Simulation summary

crystal & system & functional & remark & result \\
\hline
the aqueous conversion of [Zr(H3SiO4)(OH)(H2O)6]²⁺ (dodecahedral, singlet, ligand bound by 1 O, protonated at O ×3) to [Zr(H3SiO4)(OH)(H2O)5]²⁺ (pentagonal bipyramidal, singlet, ligand bound by 1 O, protonated at O ×3) & balanced by liquid water; ligand, in any protonation state: silicate & LC-ωPBE-D3(BJ)/SMD//B3LYP-D4 with no outer waters & not checked against measurements & standard Gibbs energy change at 25 °C -8.2 kJ/mol \\
Al(C$_2$H$_5$)Cl$_2$* on Al-terminated RuAl(100) & - & rev-vdW-DF2 & this method missed its lab check & adsorption energy (negative if bound) -2.27 eV; formation energy (against Al(s), CH4(g), HCl(g) and H2(g)) -3.03 eV \\
AlH(CH$_3$)I* → AlHI* + CH$_3$* on Al/Sc-terminated Al$_3$Sc(111) & - & harmonic transition-state theory on optB88-vdW//rev-vdW-DF2 & the same calculation in rev-vdW-DF2 missed its lab check on barriers & log10 of the forward rate constant in s⁻¹ (200 °C) 3.6; log10 of the forward rate constant in s⁻¹ (300 °C) 5.1; log10 of the forward rate constant in s⁻¹ (400 °C) 6.2; log10 of the backward rate constant in s⁻¹ (300 °C, per site at unit coverages) 7.7; log10 of the reaction probability per collision from the gas (300 °C) 0.0 \\
α-cristobalite SiO2(101) with 4.9 single silanols per nm² & etch step (*O)Si(OH)3 + H2O(g) → *OH + Si(OH)4(g) (H2O breaking the last Si-O back bond, with a neighbouring group of the surface as the proton's relay; once the site has reacted with 2 H2O), 1.63 nm² cell & HSE06-D3(BJ)//r2SCAN+rVV10 & r2SCAN+rVV10 missed its lab check on barriers & activation barrier (from the adsorbed state) 1.73 eV; transition-state energy (relative to the separated reactants) 1.02 eV; reverse barrier (from the adsorbed products) 1.40 eV \\